{"compound": "TiZrNTe2", "space_group": "R3m", "system": "sheet, 2 layers", "method": "PBE+D3(BJ)", "density of states within about 0.2 eV of the Fermi energy [states/eV per atom]": 0.411}
{"compound": "face-centered cubic palladium", "system": "(111) facet, 13.4 Å film", "method": "PBE", "density of states within about 0.2 eV of the Fermi energy [states/eV per atom]": 2.330}
{"compound": "tetragonal Mn2CdSi", "space_group": "P4/mmm, no. 123", "system": "(110) facet, 7.7 Å film", "method": "RPBE", "density of states within about 0.2 eV of the Fermi energy [states/eV per atom]": 0.731, "spin polarisation near the Fermi level [%]": -28.46, "largest single-site spin moment (m_max) [μB]": 2.974}
{"compound": "fluorite-type nickel disilicide", "system": "(110) facet, 5.8 Å film", "method": "PBE", "density of states within about 0.2 eV of the Fermi energy [states/eV per atom]": 0.515}